Simulation summary

Crystal, Symmetry, System, Theory, Formation energy [eV]
Pr5UN6, "C2/m, #12", "neutral N monovacancy, N-rich limit", r2SCAN+rVV10, 3.90
Ag2AsSe3, "Imm2, #44", "neutral Ag monovacancy, Ag-rich limit", r2SCAN+rVV10, 0.68
Y2CrSbO7, Imma, "neutral O vacancy, O-rich", r²SCAN, 3.92
Ba2VN3, "Cmce, #64", "neutral vanadium monovacancy, V-rich limit", r²SCAN, 7.21
Sc2MoO6, "P321, #150", "neutral O monovacancy, O-rich limit", r²SCAN, 4.36
TaMnIr2, "I4/mmm, #139", "neutral Ir monovacancy, Ir-rich limit", r²SCAN, 2.88
Cu2GaGePS3, Cm, "neutral Cu vacancy, Cu-rich", r²SCAN, 0.36
Cu2ZnSiTe2Se2, "C2, #5", "neutral Cu monovacancy, Cu-rich limit", r²SCAN, 0.07
UZr2N3, "Pnma, #62", "neutral N monovacancy, N-rich limit", r²SCAN, 3.93
SnSb2Te3, "P-3m1, #164", "neutral Sb monovacancy, Sb-rich limit", r2SCAN+rVV10, 1.21
AlRu2O6, "P4_2/mnm, #136", "neutral O monovacancy, O-rich limit", r²SCAN, 3.26
Sc3GeN2, "P6_3/mmc, #194", "neutral N monovacancy, N-rich limit", r²SCAN, 5.02
La3Pd4Ge4, Immm, "neutral La vacancy, La-rich", r²SCAN, 4.27
pyrochlore yttrium hafnate, -, "neutral O monovacancy, O-rich limit", r²SCAN, 4.84
InSbSi2Te6, R3, "neutral Sb vacancy, Sb-rich", r2SCAN+rVV10, 2.33
MnPtSb6, "C2/m, #12", "neutral Pt monovacancy, Pt-rich limit", r²SCAN, 2.30
TlYTe2, "R-3m, #166", "neutral Te monovacancy, Te-rich limit", r2SCAN+rVV10, 3.85
Ag2Zn(CO3)2, "R-3, #148", "neutral O monovacancy, O-rich limit", r²SCAN, 3.63
double perovskite Ca2FeIrO6, -, "neutral O monovacancy, O-rich limit", r²SCAN, 3.16
Pr2MnN3, "Immm, #71", "neutral N monovacancy, N-rich limit", r2SCAN+rVV10, 0.77
KAgTe, "Pnma, #62", "neutral Te monovacancy, Te-rich limit", r2SCAN+rVV10, 3.37
tribarium silicate (Ba3SiO5), "I4/mcm, #140", "neutral Ba monovacancy, Ba-rich limit", r2SCAN+rVV10, 6.91
Mg2CdZn2S5, I-4m2, "neutral Cd vacancy, Cd-rich", r²SCAN, 4.62
MgVSi2O6, "C2/c, #15", "neutral Si monovacancy, Si-rich limit", r2SCAN+U, 5.29